Calculated properties

Compound, Space group, Case, experiment, Functional, Remark, Theoretical E_g [eV]
rhombohedral ordered Mg0.5Cd0.5, "R-3m, #166", -, -, DFT-LDA, -, 0.00
trigonal Ba1 Fe1 O6 Se1, "P312, #149", on the lattice of BaFeTeO6, -, r2SCAN meta-GGA, -, 0.85
monoclinic Ag1 C1 N1 O1, "P2_1/m, #11", at 1.5 GPa, -, TPSSh, -, 4.00
Pb2HfSnO6, Fm-3m, -, -, GW (G0W0@HSE06), -, 3.47
trigonal Al2 Cu1 Ni3, "P3m1, #156", -2.4% biaxial strain in the (11-20) plane, -, HSE06 hybrid DFT, -, 0.00
zincblende copper(I) bromide, -, -, "band gap = 2.94 eV (cubic, 300 K, direct)", PBE0, -, 2.11
Mg3Sn2ZnO6, P4mm, at 6 GPa, -, rev-vdW-DF2, -, 1.44
triclinic Al2 As2 Ga3 In1 Sb4, "P1, #1", P1 order with 43% unlike pairs, -, PBE0, -, 1.50
MnNi5Ga2, I4/mmm, -, -, MS-PBEl, not the ground state, 0.00
rhombohedral Gd1 H1 O1, "R-3m, #166", -1.5% biaxial strain in the (0001) plane, -, HSE06 hybrid DFT, -, 3.52
monoclinic Cd1 Pb6 Se8 Sn1, "P2/m, #10", -1% uniaxial strain along [100], -, BEEF-vdW, -, 0.36
Li3SbSSe3, R3m, -, -, r2SCAN meta-GGA, -, 2.35
LuGe, Cmcm, -, -, HISS, -, 0.00
monoclinic Hf1 Sb1 Te4, "P2/m, #10", -, -, rev-vdW-DF2, -, 0.00
tetragonal Ag1 Pd1 V2, "P4/mmm, #123", -, -, DFT (PBEsol), -, 0.00
hexagonal As1 Au1 Zn1, "P6_3mc, #186", -, -, HSE06 hybrid DFT, -, 0.00
orthorhombic Br4 Fr3 K1, "Cmmm, #65", -3% uniaxial strain along [010], -, HSE06 hybrid DFT, -, 4.87
trigonal As1 N5 Sc6, "P31m, #157", -0.5% biaxial strain in the (0001) plane, -, r2SCAN meta-GGA, -, 2.15
orthorhombic Cd2 S1 Se2 Zn1, "Cmc2_1, #36", -, -, HSE06 hybrid DFT, -, 2.00
LT-TiPtGe, -, +3.6% shear strain between [001] and [110], -, DD-r²SCANH, -, 1.27
CaFeSi2O6, C2/c, spins alternating (001) planes, -, HSE06 hybrid DFT, -, 3.80
trigonal Cr1 Hf1 N3 V1, "P3m1, #156", -, -, PBEsol+SOC, -, 0.00
monoclinic indium germanate, -, -, band gap = 4.43 eV, r2SCAN meta-GGA, -, 2.69
orthorhombic Ca2 Hg1 Pt2, "Immm, #71", -, -, vdW-DF3-opt2, -, 0.00